1. pristine iridium (111) substrate, C atom (in CO; bonded to O, and to Ir of the surface) of the adsorbed product of the step W(CO)6 → W(CO)5* + CO*, at a coverage of 0.98/nm²: r2SCAN+rVV10 (remark: the product may have lower forms) r(C-O) 1.15 angstrom, length of the C-Ir bond to the substrate 1.84 angstrom, height relative to the topmost heavy atom of the surface before adsorption 2.0 angstrom